F migration (inward) at ZrSi2(021) (Si termination), axes c < a < b, the most weakly bound atom of an adsorbed layer of 9.8 F atoms/nm² (6 per cell), with the others left on the surface, from its most stable site up to 2.58 Å deep to that 2.58 to 5.16 Å deep
functional: rev-vdW-DF2 + harmonic transition-state theory
remark: not checked against measurements; metastable, as a structure with a displaced host atom lies lower; the saddle leads to a state with another adatom moved
log₁₀[k(200 °C)/s⁻¹]: 5.7
log₁₀[k(300 °C)/s⁻¹]: 7.0
log₁₀[k(400 °C)/s⁻¹]: 7.8

polar orthorhombic Hf0.5Zr0.5O2 (space group Pca2_1) with 3.12% of the cations replaced by Si and 3.12% by Ce, zero external stress, random alloy modelled by one Hf15Zr15SiCeO64 SQS
functional: HSE
remark: not checked against measurements
bulk modulus (Voigt–Reuss–Hill average): 208 GPa
GH: 106 GPa

reaction AlH(CH3)2* → Al(CH3)2* + H* on Al-terminated RuAl(100) precovered with 2.5 acac per nm², 1.61 nm² cell, acac: acetylacetonate
functional: optB88-vdW//rev-vdW-DF2
remark: the same calculation in rev-vdW-DF2 missed its lab check on clean surfaces' barriers; the barrier may be too high, as the path starts above the reactants' lowest state; the layer rearranges into a higher form than its reference, and a lower one may exist; the clean surface's cell may differ in width
difference in gas-referenced transition-state energy between the covered and clean surfaces (covered − clean): 0.92 eV

adsorbed cyclo-C(CH3)(Si)CHCHCHCH on the Si-terminated (210) surface of HfSi (indexed with b < c < a)
functional: rev-vdW-DF2
remark: some starts fell apart, so it may be short-lived
shortest Si_ads–Si_surf distance: 2.44 Å
d(Si_ads–Hf_surf), shortest: 2.63 Å
d(C_ads–Hf_surf), shortest: 2.63 Å
maximum C-C bond length within the adsorbate: 1.52 Å
r(C–Si) within the adsorbate: 2.02 Å

monoclinic HfO2, F dopant on an O site paired with a Lu dopant on a Hf site, charge -1, spin 1/2, on the O site with 3 Hf at a mean 2.08 Å, about C1 symmetry, nucleus: Lu with 6 O at 2.14 to 2.32 Å and 1 F at 2.23 Å, part of the defect, 4.22 Å from the atom with the most spin
functional: PBEsol on HSE06 geometries
remark: the isotropic part lacks core polarization
isotropic hyperfine constant a_iso of lutetium-175: 0.09 MHz
anisotropic ¹⁷⁵Lu hyperfine constant b (A∥ = a + 2b): 0.27 MHz

reaction HfH(cyclo[CCHCHCHCH])(NH)* → Hf(cyclo[CCHCHCHCH])(NH)* + H* on Hf/N-terminated HfN(100)
functional: harmonic transition-state theory on RPBE//rev-vdW-DF2
log10 k_fwd (s⁻¹) at 200 °C: 0.7
log10 k_fwd (s⁻¹) at 300 °C: 3.0
log10 k_fwd (s⁻¹) at 400 °C: 4.6
log10 kb (s⁻¹ per site, unit coverages) at 300 °C: 9.1

β-Si3N4(0001) (NH2: 6.0 nm⁻², NH: 6.0 nm⁻²), band of the skeletal bend at Si bonded to C, N and two O (mixed with the skeletal bend at CH bonded to two C; the 3rd highest in wavenumber of 3 such; one mode per cell) at the reacting site after the step N-H* + SiPh(OMe)3 → N-SiPh(OMe)2* + MeOH, 1.5 nm² surface cell
functional: r²SCAN+rVV10
remark: such values missed their lab check in r2SCAN+rVV10; the product may have lower forms; less sure, as it couples to atoms that were held
harm. freq.: 397 cm⁻¹
harmonic freq. (deuterated, H → D): 376 cm⁻¹

sinoite (Si2N2O), Ni dopant on a Si site, charge -1, spin 3/2, about C1 symmetry, nucleus: N with 2 Si at 1.68 Å and 1 Ni at 1.88 Å, 1.88 Å from the atom with the most spin, mean of 2 alike
functional: r²SCAN on HSE06 geometries
remark: in a test radical the isotropic part was over 25% off the all-electron value
a_iso(¹⁴N): 13.9 MHz
¹⁴N anisotropic hyperfine constant b (A∥ = a + 2b): 2.08 MHz

reaction Al(MeCp)Cl2* → Al(MeCp)Cl* + Cl* on Al-terminated D023-ZrAl3(110)
functional: rev-vdW-DF2
stretched Al-Cl bond length in the TS geometry (bond breaking): 3.22 Å
magnitude of the imaginary frequency at the transition state in the rigid-slab approximation: 40 cm⁻¹
Bader charge on the adsorbate in the transition state (net): -1.47 e
change in forward activation energy on including zero-point energy: -0.01 eV

amorphous SiO2 with 4.1 F per nm², etch step (*O)3SiF + Cl2(g) → (*O)2SiClF + *OCl (Cl2 breaking the Si-O back bond), at a site where one Si atom starts bonded to F at 1.56, O at 1.61, O at 1.62, O at 1.63 Å, 1.45 nm² cell
functional: transition-state theory on ωB97M-V//r²SCAN+rVV10
remark: r2SCAN+rVV10 missed its lab check on barriers; a lower path may exist; a spin crossing wasn't calculated; one patch of a glass that a learned potential made; one site of one small amorphous model; the surface is metastable, as it has a lower form
log10 of the rate in s⁻¹ at which a free site reacts over the barrier with the gas at 1 Torr, 25 °C: -59.7
log10 of the rate in s⁻¹ at which a free site reacts over the barrier with the gas at 1 Torr, 250 °C: -33.1
log10 of the rate in s⁻¹ at which a free site reacts over the barrier with the gas at 1 Torr, 600 °C: -18.8
lg(k/s⁻¹) at 25 °C, reactant already adsorbed: -55.6
lg(k/s⁻¹) at 250 °C, reactant already adsorbed: -26.6
lg(k/s⁻¹) at 600 °C, reactant already adsorbed: -11.2

H_Mo defect 1.7 Å beneath the Si-terminated hexagonal MoSi2(10-11) surface, H against the vacancy wall, formation of the vacancy counted
functional: rev-vdW-DF2
remark: this method missed its lab check on pure metals; metastable, as the impurity lies lower away from the site
E_f(H_Mo) with μ_H = ½ E(H2, g) and μ_Mo from bulk Mo: 2.36 eV
energy change on moving the impurity to this site from an equivalent site 4.6 Å below the surface: -1.08 eV

scission of surface-bound HCOOH into surface-bound HCO and OH on Ir(211) predosed with F to 12.8 atoms/nm², supercell area of 1.09 nm²
functional: RPBE//rev-vdW-DF2
remark: the barrier may be too high, as the path starts above the reactants' lowest state; the layer rearranges into a higher form than its reference, and a lower one may exist
transition-state energy relative to the adsorbed reactant: 2.61 eV
Ea,app (from the gas-phase reactant): 2.39 eV
difference in gas-referenced transition-state energy between the covered and clean surfaces (covered − clean): 2.16 eV

(001)-oriented polar orthorhombic Hf0.5Zr0.5O2 (space group Pca2_1) between short-circuited tantalum-terminated TaN(111) electrodes, 8 cation planes thick, ordered alloy, rock-salt TaN strained to fit the film, abrupt single-domain model, polarization counted from cubic fluorite, with 1 O removed for each outermost cation at its top interface, polarized toward the top interface, planes counted from the interface that the polarization points away from
functional: r²SCAN+rVV10
remark: not checked against measurements; an electrode reconstructed
mean QTAIM charge of the cations in cation plane 1: 2.26 e
mean QTAIM charge of the cations in cation plane 2: 2.66 e
mean QTAIM charge of the cations in cation plane 3: 2.67 e
mean QTAIM charge of the cations in cation plane 4: 2.67 e
mean QTAIM charge of the cations in cation plane 5: 2.67 e
mean QTAIM charge of the cations in cation plane 6: 2.66 e

amorphous 1:1:4 indium-gallium-zinc oxide, nearest metal to an H on metal at an O vacancy holding one H (charge -1; with two electrons trapped on metals)
functional: HSE06 ΔSCF on r²SCAN geometries
remark: not checked against measurements; a learned potential made the glass; most sites may ionize in a larger cell; some sites include a lasting rearrangement of the glass; most sites are probably less stable than at charge +1
1σ width of the Ga 2p core-level shift (CLS) distribution for the 5 sites where that species is Ga: 0.24 eV
1σ width of the Zn 2p core-level shift (CLS) distribution for the 16 sites where that species is Zn: 0.28 eV

OsSi [Pm-3m], free-standing 0.87 nm diameter [111] nanowire, 24 atoms per repeat, as Os12Si12
functional: r²SCAN
remark: not checked against measurements
energy per atom relative to the bulk crystal at 0 K: 0.869 eV/atom
surface excess energy based on nominal area at 0 K: 2.39 J/m^2

polar orthorhombic (Pca21) HfO2 with In on 6.25% of the cation sites and compensating vacancies on 1.56% of the O sites, clamped to the polar phase's (001) plane at -2% biaxial strain, in its own lowest orientation, one quasi-random Hf30In2O63 cell
functional: DFT-LDA
remark: not checked against measurements
pseudocubic lattice parameter, shortest axis: 4.888 Å
intermediate pseudocubic lattice constant: 5.080 Å
longest pseudocubic axis: 5.207 Å